Computed values

crystal, space group, case, functional, remark, result
an extra Ni atom in amorphous La2Hf2O7, -, "charge +3, Fermi level at mid-gap, mean over cells' lowest sites", r2SCAN, not checked against measurements; a learned potential made the glass, solution energy (against bulk Ni) 2.60 eV; solution energy (against a free Ni atom) -1.99 eV
WC, P-6m2, Au on W's site, RPBE on r²SCAN geometries, not checked against measurements, solution energy (against bulk Au and bulk W) 5.39 eV
Ta2AlC, No. 194, lithium interstitial, PBEsol on r²SCAN geometries, not checked against measurements, solution energy (against bulk Li) 1.54 eV
Ru_i in amorphous La2O3, -, "total charge +2, EF halfway between the band edges, sample mean over cells with the metal at each cell's lowest-energy site", r²SCAN+rVV10 on r²SCAN geometries, not checked against measurements; a learned potential made the glass; the glass settled further in some cells, solution energy (against bulk Ru) 0.73 eV
Ta2N, No. 162, "hafnium incorporated on the tantalum sublattice, rich limits from the elemental reference phases or the onset of spontaneous vacancy formation, neglecting secondary compound phases", r2SCAN, not checked against measurements, "solution energy (Ta-rich, Hf from bulk Hf) -0.69 eV; solution energy (N-rich, Hf from bulk Hf) -2.23 eV"
OsAl, No. 221, "calcium incorporated on the aluminum sublattice, rich limits from the elemental reference phases or the onset of spontaneous vacancy formation, neglecting secondary compound phases", RPBE on r²SCAN geometries, not checked against measurements, "solution energy (Os-rich, Ca from bulk Ca) 3.00 eV; solution energy (Al-rich, Ca from bulk Ca) 3.73 eV"
an extra Si atom in amorphous Pd80Si20, -, "relaxed from the largest voids, mean over sites", PBEsol on r²SCAN geometries, not checked against measurements; a learned potential made the glass, solution energy (against bulk Si) -1.31 eV
Mo3Al, No. 223, lithium incorporated on the molybdenum sublattice, r2SCAN, not checked against measurements, solution energy (against bulk Li and bulk Mo) 1.88 eV
Mo_i in amorphous SrTiO3, -, "total charge +5, EF halfway between the band edges, sample mean over cells with the metal at each cell's lowest-energy site", r2SCAN, not checked against measurements; a learned potential made the glass, solution energy (against bulk Mo) -0.74 eV; solution energy (against a free Mo atom) -6.35 eV
RhSi, No. 62, "aluminum incorporated on the silicon sublattice, rich limits from the elemental reference phases or the onset of spontaneous vacancy formation, neglecting secondary compound phases", RPBE on r²SCAN geometries, not checked against measurements, "solution energy (Rh-rich, Al from bulk Al) -1.43 eV; solution energy (Si-rich, Al from bulk Al) 0.15 eV"
single Rh impurity atom in a borosilicate glass of composition four B to 15 Si, -, "total charge +2, EF halfway between the band edges, sample mean over cells with the metal at each cell's lowest-energy site", HSE06 on r²SCAN geometries, not checked against measurements; the glass is a bond-switching model, solution energy (against a free Rh atom) 1.02 eV
Co_i in amorphous Zn2SiO4, -, "total charge -1, EF halfway between the band edges, sample mean over cells with the metal at each cell's lowest-energy site", PBEsol on r²SCAN geometries, not checked against measurements; a learned potential made the glass, solution energy (against bulk Co) 3.42 eV; solution energy (against a free Co atom) -2.40 eV